Compound; Symmetry; Method; Remark; Energy of mixing from Al4PAs3 and Al4PSb3 in the Cm structure [meV/atom]
monoclinic Al4PSbAs2; Cm; LDA; doubtful: it includes the strain energy of another functional's geometry; 18.98